First-principles data

Within PBEsol, substitutional Al on the W site in D019 Ir₃W (space group P6₃/mmc, hexagonal) (sublattice concentration 1/6) is found to have a substitution energy of -0.78 eV. Ge substituting for Al (site 1 of 2) in TiNbAl2 (space group I-4m2) (1 in 18) was studied in r²SCAN, where its substitution energy equals -0.15 eV. Within PET-OMAD-S (machine-learned potential), substitutional As on the S site (site 2 of 3) in NbS₃Te₃W₂ (space group Cm, monoclinic) (sublattice concentration 1/9) (remark: doubtful: it includes the strain energy of another functional's geometry) is found to have a substitution energy of 1.74 eV. Within r2SCAN+rVV10, Ga substituting for Si (next to 2 Ge and 2 Si) in SnGe3Si6 (space group I-4m2) (1 in 30) (remark: doubtful) is found to have a substitution energy of 0.16 eV.